Calculated properties

KHg(CN)2Cl·H2O [Pnma]
functional: r²SCAN+rVV10
average K Bader charge: 0.89 e
average Hg Bader charge: 0.87 e
average C Bader charge: 0.89 e
average O Bader charge: -1.22 e
average N Bader charge: -1.41 e
average H Bader charge: 0.59 e

AgCuHfSe3 [Cmcm, no. 63]
functional: DFT-r2SCAN
computed smallest direct gap including spin–orbit coupling (SOC): 0.52 eV

BaMgZn2Ge2 [P-3m1]
functional: DFT-r2SCAN
mean interband ε″ (800–2500 nm): 18

K3CeU2Se6 [C2/m, no. 12]
functional: r²SCAN+rVV10
U–Se nearest-neighbor distance: 2.96 angstrom
Ce–Se nearest-neighbor distance: 2.99 angstrom
K–Se nearest-neighbor distance: 3.29 angstrom

Ta2NiAl [P4mm, no. 99]
functional: DFT-r2SCAN
ε2 at 0.5 eV excluding the intraband (Drude) term: 66
ε2 at 0.75 eV excluding the intraband (Drude) term: 58
ε2 at 1 eV excluding the intraband (Drude) term: 40
ε2 at 1.25 eV excluding the intraband (Drude) term: 35
ε2 at 1.5 eV excluding the intraband (Drude) term: 28
ε2 at 2 eV excluding the intraband (Drude) term: 22

SrMgSn2 [P4/mmm, no. 123]
functional: DFT-r2SCAN
ε2 at 0.5 eV excluding the intraband (Drude) term: 113
ε2 at 0.75 eV excluding the intraband (Drude) term: 48
ε2 at 1 eV excluding the intraband (Drude) term: 24
ε2 at 1.25 eV excluding the intraband (Drude) term: 17
ε2 at 1.5 eV excluding the intraband (Drude) term: 14
ε2 at 2 eV excluding the intraband (Drude) term: 11

LuCrB4 [Pbam, no. 55]
functional: DFT-r2SCAN
stiffness coefficient c11: 533 GPa
stiffness coefficient c12: 84.4 GPa
stiffness coefficient c13: 66.1 GPa
stiffness coefficient c22: 529 GPa
stiffness coefficient c23: 72.4 GPa
stiffness coefficient c33: 416 GPa

Na2HfTeO6 [R-3, no. 148]
functional: DFT-r2SCAN
me* (∥ ab): 0.54 m₀
me*[001]: 0.55 m₀

PdPt14Sn [Amm2, no. 38]
functional: DFT-r2SCAN
Pt–Pt nearest-neighbor distance: 2.76 angstrom
Pd–Sn nearest-neighbor distance: 2.77 angstrom

LaMgAl11O19 [P63mc]
functional: DFT-r2SCAN
La 5d orbital occupancy per atom: 1.1
DOS-weighted average of E − E_VBM over occupied La 5d states: -2.30 eV
La 4f orbital occupancy per atom: 0.2
DOS-weighted average of E − E_VBM over occupied La 4f states: -1.35 eV
Al 3p orbital occupancy per atom: 0.7
DOS-weighted average of E − E_VBM over occupied Al 3p states: -3.66 eV

Na2Cu2(P2O7)F2 [C2/c, no. 15]
functional: r²SCAN shifted to the HSE06 gap
n∞: 1.61
electronic contribution to the dielectric constant: 2.58
n at 589 nm: 1.62
double refraction at long wavelengths: 0.030
birefringence (λ = 589 nm): 0.035
Abbe no.: 41

CaLaBi [I4/mmm, no. 139]
functional: r²SCAN+rVV10
real part ε1 of the complex permittivity for 633 nm light: 9.1
imaginary part of the dielectric constant at a wavelength of 633 nm: 9.2

Cs2Pb(SeO3)2 [R-3m]
functional: DFT-r2SCAN
computed minimum direct energy gap: 3.85 eV
bandgap calculated with spin–orbit coupling (SOC): 3.21 eV

Bi14WO24 [I4/m, no. 87]
functional: DFT-r2SCAN
E_form: -1.3 eV atom⁻¹

Hf2RhAl3 [R-3m, no. 166]
functional: DFT-r2SCAN
R(450 nm): 48 %
R(550 nm): 56 %
R(633 nm): 58 %
R(650 nm): 59 %

BaGa2AlGe [Imm2, no. 44]
functional: DFT-r2SCAN
perceptual lightness L*: 82
CIELAB a* (+ red, − green): 0.00
CIELAB b* (+ yellow, − blue): -1
chroma (C*ab): 1